DFT results

When the reaction (CH3)3CNH2* → CH3C(CH2)(CH3)NH2* + H* on Rh(111) precovered with 1.3 hfac per nm² (1.57 nm² cell, hfac: hexafluoroacetylacetonate) is calculated with harmonic transition-state theory on r2SCAN+rVV10//rev-vdW-DF2 (remark: the same calculation in rev-vdW-DF2 missed its lab check on clean surfaces' barriers; the slab's lower magnetic state isn't used; may be too fast, as any rise to the separated fragments isn't counted), the log10 of the forward rate coefficient in s⁻¹ at 200 °C is 7.8, the log10 of the forward rate coefficient in s⁻¹ at 300 °C is 8.7 and the log10 of the forward rate coefficient in s⁻¹ at 400 °C is 9.4.

We ran harmonic transition-state theory on optB88-vdW//rev-vdW-DF2 on the reaction Ir(hfac)(CO)2* → Ir(CF3C(O)CC(CF3)O)(CO)2* + H* on Ir(211) precovered with 5.5 H per nm² (1.82 nm² cell, hfac: hexafluoroacetylacetonate) (remark: the same calculation in rev-vdW-DF2 missed its lab check on clean surfaces' barriers; may be too fast, as any rise to the separated fragments isn't counted) and found that its log10 of the forward rate coefficient in s⁻¹ at 200 °C is -0.3, its log10 of the forward rate coefficient in s⁻¹ at 300 °C is 2.0, its log10 of the forward rate coefficient in s⁻¹ at 400 °C is 3.7 and its log10 γ (reaction probability per gas-phase collision with the surface, no blocking by the layer, 300 °C) is 0.0.

When the dissociation of adsorbed CH3OH to adsorbed CH2OH and H on Ru(0001) with 2.5 preadsorbed acetylacetonate ligands per nm² (1.59 nm² cell, acac: acetylacetonate) is calculated with harmonic transition-state theory on r2SCAN+rVV10//rev-vdW-DF2 (remark: the same calculation in rev-vdW-DF2 missed its lab check on clean surfaces' barriers; the barrier may be too high, as the path starts above the reactants' lowest state), the log10 of the forward rate coefficient in s⁻¹ at 200 °C is -0.1, the log10 of the forward rate coefficient in s⁻¹ at 300 °C is 2.0, the log10 of the forward rate coefficient in s⁻¹ at 400 °C is 3.5, the log10 of the reverse rate coefficient in s⁻¹ per surface site at 300 °C, for unit coverages of the reacting species is 1.6 and the log10 γ (reaction probability per gas-phase collision with the surface, no blocking by the layer, 300 °C) is -6.7.

We ran harmonic transition-state theory on r2SCAN+rVV10//rev-vdW-DF2 on MoO2(acac)2* → MoO(acac)2* + O* on Mo(110) with 11.4 Si/nm² preadsorbed (1.75 nm² cell, acac: acetylacetonate) (remark: the same calculation in rev-vdW-DF2 missed its lab check on clean surfaces' barriers; the surface itself rearranges; only an estimate, as no saddle converged; may be too fast, as any rise to the separated fragments isn't counted) and found that its log10 of the forward rate coefficient in s⁻¹ at 200 °C is -0.8, its log10 of the forward rate coefficient in s⁻¹ at 300 °C is 1.5, its log10 of the forward rate coefficient in s⁻¹ at 400 °C is 3.1 and its base-10 logarithm of the reactive sticking coefficient at 300 °C is 0.0.

We ran harmonic transition-state theory on r2SCAN+rVV10//rev-vdW-DF2 on the reaction Ru(acac)3* → Ru(CH3C(O)CC(CH3)O)(acac)2* + H* on Al-terminated RuAl(100) precovered with 2.5 CH3 per nm² (1.61 nm² cell, acac: acetylacetonate) (remark: the same calculation in rev-vdW-DF2 missed its lab check on clean surfaces' barriers; may be too fast, as any rise to the separated fragments isn't counted) and found that its log10 of the forward rate coefficient in s⁻¹ at 200 °C is -9.4, its log10 of the forward rate coefficient in s⁻¹ at 300 °C is -5.5 and its log10 of the forward rate coefficient in s⁻¹ at 400 °C is -2.9.

We ran harmonic transition-state theory on r2SCAN+rVV10//rev-vdW-DF2 on the reaction Al(CH3CH(CH2)CH3)* + H* → Al* + CH3CH(CH3)CH3* on Al-terminated D023-ZrAl3(110) (remark: the same calculation in rev-vdW-DF2 missed its lab check on barriers) and found that its log10(kf/s⁻¹) at 200 °C, per site at unit coverages is -6.7, its log10(kf/s⁻¹) at 300 °C, per site at unit coverages is -3.2, its log10(kf/s⁻¹) at 400 °C, per site at unit coverages is -0.8 and its log10 of the reverse rate coefficient in s⁻¹ per surface site at 300 °C, for unit coverages of the reacting species is -4.3.

We ran harmonic transition-state theory on optB88-vdW//rev-vdW-DF2 on the reaction Sc(N(CH3)2)2* + H* → Sc(N(CH3)2)* + HN(CH3)2* on Sc/Si-terminated ScSi(010) (axes c < a < b) (remark: the same calculation in rev-vdW-DF2 missed its lab check on barriers; the saddle is only one stage's, and another may be higher; a lower minimum lies just before the saddle; DFT didn't follow the whole path) and found that its log10(kf/s⁻¹) at 200 °C, per site at unit coverages is -3.7, its log10(kf/s⁻¹) at 300 °C, per site at unit coverages is -0.5 and its log10(kf/s⁻¹) at 400 °C, per site at unit coverages is 1.8.

When the reaction AlH2(Me-amd)* → AlH(Me-amd)* + H* on Al-terminated Ni2Al3(10-11) (Me-amd: N,N'-dimethylacetamidinate) is calculated with harmonic transition-state theory on RPBE//rev-vdW-DF2, the log10 of the forward rate coefficient in s⁻¹ at 200 °C is 9.0, the log10 of the forward rate coefficient in s⁻¹ at 300 °C is 9.8, the log10 of the forward rate coefficient in s⁻¹ at 400 °C is 10.4, the log10 of the reverse rate coefficient in s⁻¹ per surface site at 300 °C, for unit coverages of the reacting species is 7.0 and the base-10 logarithm of the reactive sticking coefficient at 300 °C is -0.9.

When the surface step Al(CH3)2Cl* + CuCl* → Al(CH3)2Cl2* + Cu* on the Al/Cu-terminated (001) surface of η2-CuAl, indexed with b < c < a is calculated with harmonic transition-state theory on r2SCAN+rVV10//rev-vdW-DF2 (remark: the same calculation in rev-vdW-DF2 missed its lab check on barriers), the log10(kf/s⁻¹) at 200 °C, per site at unit coverages is 1.0, the log10(kf/s⁻¹) at 300 °C, per site at unit coverages is 2.9, the log10(kf/s⁻¹) at 400 °C, per site at unit coverages is 4.2 and the log10 of the reverse rate coefficient in s⁻¹ per surface site at 300 °C, for unit coverages of the reacting species is 8.3.

We ran harmonic transition-state theory on RPBE//rev-vdW-DF2 on CHCHCH* → C2H2* + CH* on Pt(111) and found that its log10 of the forward rate coefficient in s⁻¹ at 200 °C is 2.0, its log10 of the forward rate coefficient in s⁻¹ at 300 °C is 4.0, its log10 of the forward rate coefficient in s⁻¹ at 400 °C is 5.4 and its log10 of the reverse rate coefficient in s⁻¹ per surface site at 300 °C, for unit coverages of the reacting species is -0.5.

When the elementary step CH3CH2CH2* → CH3CHCH2* + H* at the Si/Ti-terminated (0001) surface of Ti5Si3 is calculated with harmonic transition-state theory on r2SCAN+rVV10//rev-vdW-DF2 (remark: the same calculation in rev-vdW-DF2 missed its lab check on barriers; run without spin, with rev-vdW-DF2's change with spin added; the program warned about an electronic state), the log10 of the forward rate coefficient in s⁻¹ at 200 °C is 4.9, the log10 of the forward rate coefficient in s⁻¹ at 300 °C is 6.3, the log10 of the forward rate coefficient in s⁻¹ at 400 °C is 7.3 and the log10 of the reverse rate coefficient in s⁻¹ per surface site at 300 °C, for unit coverages of the reacting species is -1.4.

We ran harmonic transition-state theory on r2SCAN+rVV10//rev-vdW-DF2 on splitting of chemisorbed CH3CH2C into adsorbed CH3CHC and a hydrogen adatom on Si-terminated Mo5Si3(110) (remark: the same calculation in rev-vdW-DF2 missed its lab check on barriers) and found that its log10 of the forward rate coefficient in s⁻¹ at 200 °C is 8.9, its log10 of the forward rate coefficient in s⁻¹ at 300 °C is 9.5, its log10 of the forward rate coefficient in s⁻¹ at 400 °C is 10.0 and its log10 of the reverse rate coefficient in s⁻¹ per surface site at 300 °C, for unit coverages of the reacting species is 8.6.

We ran harmonic transition-state theory on rev-vdW-DF2 on the reaction tmeda* → CH3N(CH3)CH2CHN(CH3)CH3* + H* on Co/Si-terminated CoSi2(110) (tmeda: tetramethylethylenediamine) (remark: this method missed its lab check on barriers) and found that its log10 of the forward rate coefficient in s⁻¹ at 200 °C is 6.4, its log10 of the forward rate coefficient in s⁻¹ at 300 °C is 7.8, its log10 of the forward rate coefficient in s⁻¹ at 400 °C is 8.8, its log10 of the reverse rate coefficient in s⁻¹ per surface site at 300 °C, for unit coverages of the reacting species is 4.1 and its base-10 logarithm of the reactive sticking coefficient at 300 °C is -0.1.

We ran harmonic transition-state theory on RPBE//rev-vdW-DF2 on the reaction cyclo[CCH2CH2CHCHCH2CH2CH]* → cyclo[CCH2CHCHCHCH2CH2CH]* + H* on Al/Cu-terminated θ-CuAl2(101) and found that its log10 of the forward rate coefficient in s⁻¹ at 200 °C is -0.9, its log10 of the forward rate coefficient in s⁻¹ at 300 °C is 1.3, its log10 of the forward rate coefficient in s⁻¹ at 400 °C is 2.9 and its log10 of the reverse rate coefficient in s⁻¹ per surface site at 300 °C, for unit coverages of the reacting species is 5.6.

When the reaction AlH3(N(CH3)3)* → AlH2(N(CH3)3)* + H* on Al/Ir-terminated IrAl(110) precovered with 6.8 Cl per nm² (1.02 nm² cell) is calculated with harmonic transition-state theory on rev-vdW-DF2 (remark: this method missed its lab check on clean surfaces' barriers; it may split as it lands; the saddle has no imaginary mode on a rigid slab; may be too fast, as any rise to the separated fragments isn't counted), the log10 of the forward rate coefficient in s⁻¹ at 200 °C is 11.8, the log10 of the forward rate coefficient in s⁻¹ at 300 °C is 11.9 and the log10 of the forward rate coefficient in s⁻¹ at 400 °C is 12.0.

When the reaction Si2Cl6* → 2 SiCl3* on Ni-terminated δ-Ni2Si(100) (axes b < a < c) precovered with 1.9 PF3 per nm² (1.05 nm² cell) is calculated with harmonic transition-state theory on optB88-vdW//rev-vdW-DF2 (remark: the same calculation in rev-vdW-DF2 missed its lab check on clean surfaces' barriers; close to its periodic image, so may depend on the cell's size; only an estimate, as no saddle converged), the log10 of the forward rate coefficient in s⁻¹ at 200 °C is 5.3, the log10 of the forward rate coefficient in s⁻¹ at 300 °C is 6.5, the log10 of the forward rate coefficient in s⁻¹ at 400 °C is 7.4 and the log10 of the reverse rate coefficient in s⁻¹ per surface site at 300 °C, for unit coverages of the reacting species is -11.6.

We ran harmonic transition-state theory on optB88-vdW//rev-vdW-DF2 on the decomposition of AlI3* to AlI2* + I* over Al/Ni-terminated NiAl(110) in the presence of coadsorbed CO (8.5 nm⁻²) (0.94 nm² cell) (remark: the same calculation in rev-vdW-DF2 missed its lab check on clean surfaces' barriers; may be too fast, as any rise to the separated fragments isn't counted) and found that its log10 of the forward rate coefficient in s⁻¹ at 200 °C is 4.4, its log10 of the forward rate coefficient in s⁻¹ at 300 °C is 5.7 and its log10 of the forward rate coefficient in s⁻¹ at 400 °C is 6.5.

When the elementary step Si3H8* → SiH3SiH2SiH2* + H* on the Si-terminated (10-12) surface of TaSi2 at a preadsorbed Si coverage of 11.8 nm⁻² (1.53 nm² cell) is calculated with harmonic transition-state theory on RPBE//rev-vdW-DF2 (remark: the reactant is unbound in this method, so this means little), the log10 of the forward rate coefficient in s⁻¹ at 200 °C is 7.7, the log10 of the forward rate coefficient in s⁻¹ at 300 °C is 8.4 and the log10 of the forward rate coefficient in s⁻¹ at 400 °C is 8.9.

When CH3(ad) → CH2(ad) + H(ad) on CoAl(110) (Al/Co-terminated) with CH3 precoverage 7.7 nm⁻² (0.91 nm² cell) is calculated with harmonic transition-state theory on r2SCAN+rVV10//rev-vdW-DF2 (remark: the same calculation in rev-vdW-DF2 missed its lab check on clean surfaces' barriers; the energy of spin polarization is rev-vdW-DF2's; the program warned about an electronic state; the slab's lower magnetic state isn't used), the log10 of the forward rate coefficient in s⁻¹ at 200 °C is 10.4, the log10 of the forward rate coefficient in s⁻¹ at 300 °C is 10.8 and the log10 of the forward rate coefficient in s⁻¹ at 400 °C is 11.2.